First-principles data

When the (100) Si$_3$C$_2$Ge surface [Imm2] (9.7 Å film) is calculated with MACE-MPA-0 (machine-learned potential), the surface energy σ is 1.29 J/m^2.
We ran PBE+D3(BJ) on a sheet of HfPtSe2Te2 [Pm] (2 layers) (remark: doubtful) and found that its vacuum work function is 4.31 eV.